Simulation summary

Compound, Symmetry, Case, Theory, μ_spin(q = 0) [μB], μ_spin(q = -1) [μB]
2H-WSe2, #194, N_Se, HSE06 hybrid DFT, 1, 0